First-principles data

| Formula | Symmetry | Case | Theory | Result |
|---|---|---|---|---|
| fcc Fe | Fm-3m | Co substituting for Fe, 3.7% Co | OFR2 | electronic density of states near the Fermi level (within about 0.4 eV) 1.090 states/eV per atom; spin polarization near EF -60.58 %; net μ_spin per cell 69.94 μB; largest local spin magnetic moment μ_spin 2.640 μB |
| TiCl2 | - | Zr incorporated on the Ti sublattice in a sheet, 1 out of 12 | HISS | theoretical widest gap in the density of states around EF 1.485 eV; theoretical HOMO-LUMO gap 1.485 eV |